Simulation summary

Compound	Theory	Remark	Thermochemical threshold energy at 0 K [eV]
gas-phase dissociative ionization e⁻ + Hf(NH2)2(NMe2)2 → Hf(NH2)(NMe2)2 + NH2⁺ + 2 e⁻	r2SCAN-D4//ωB97X-D3(BJ)	not checked against measurements	15.44
gas-phase dissociative electron attachment e⁻ + SiMe3(OtBu) → SiMe3 + OtBu⁻	B2GP-PLYP-D3(BJ)//ωB97X-D3(BJ)	not checked against measurements	3.26
gas-phase dissociative electron attachment e⁻ + TiCl3(NHMe) → TiCl3 + NHMe⁻	CCSD(T)//ωB97X-D3(BJ)	not checked against measurements; some of this molecule's thresholds have a large triples correction	3.06
electron-attachment-induced fragmentation of vapor-phase OsH2 into OsH⁻ and neutral H	ωB97M-V//ωB97X-D3(BJ)	not checked against measurements; a ground state's spin is unsure	1.96
gas-phase dissociative ionization e⁻ + ZrH(NHMe)3 → Zr(NHMe)3⁺ + H + 2 e⁻	r2SCAN-D4//ωB97X-D3(BJ)	not checked against measurements	8.41
the gas-phase dissociative ionization e⁻ + AlMe2(OH2) → AlMe2 + H2O⁺ + 2 e⁻	ωB97M-V//ωB97X-D3(BJ)	not checked against measurements	12.97
gas-phase ion-pair dissociation e⁻ + FeH2(CO) → FeH(CO)⁺ + H⁻ + e⁻	PBE0-D3(BJ)//ωB97X-D3(BJ)	not checked against measurements; a ground state's spin is unsure	8.98
gas-phase dissociative ionization e⁻ + SiH2(NHtBu) → SiH2 + NHtBu⁺ (rearranged) + 2 e⁻	CCSD(T)//ωB97X-D3(BJ)	not checked against measurements	8.24
gas-phase EI fragmentation pathway GeH(GeH3) + e⁻ → Ge(GeH3) + H⁺ + 2e⁻	PBE0-D3(BJ)//ωB97X-D3(BJ)	not checked against measurements	16.42
the gas-phase ion-pair formation e⁻ + SiCl3 → SiCl2⁺ + Cl⁻ + e⁻	ωB97M-V//ωB97X-D3(BJ)	not checked against measurements	8.74
gas-phase DEA reaction AlF2Cl + e⁻ → AlFCl + F⁻	CCSD(T)//ωB97X-D3(BJ)	not checked against measurements	3.34
gas-phase DEA reaction BH(OH) + e⁻ → B(OH) + H⁻	ωB97M-V//ωB97X-D3(BJ)	not checked against measurements	1.46
gas-phase EI fragmentation pathway AlBrI2 + e⁻ → AlBrI + I⁺ + 2e⁻	ωB97M-V//ωB97X-D3(BJ)	not checked against measurements	13.66
electron-attachment-induced fragmentation of vapor-phase HfCl3(OAc) into HfCl2(OAc)⁻ and neutral Cl	PBE0-D3(BJ)//ωB97X-D3(BJ)	not checked against measurements	4.21
gas-phase dissociative ionization e⁻ + GeMe2(NH2)2 → GeMe(NH2)2 + CH3⁺ + 2 e⁻	CCSD(T)//ωB97X-D3(BJ)	not checked against measurements	13.20
the gas-phase ion-pair formation e⁻ + CoCl2(AsH3) → CoCl(AsH3)⁺ + Cl⁻ + e⁻	B2GP-PLYP-D3(BJ)//ωB97X-D3(BJ)	not checked against measurements	7.51